Simulation summary

Compound; System; Functional; Remark; N↑ − N↓ summed over all Si atoms [electrons]; N↑ − N↓ summed over all Te atoms [electrons]
Si (elemental silicon); Te_Si center, q = +1, S = 1/2, approximately Td symmetry; PBEsol on HSE06 geometries; "probably depends on the cell's size; sensitive to the k-mesh"; 0.97; 0.03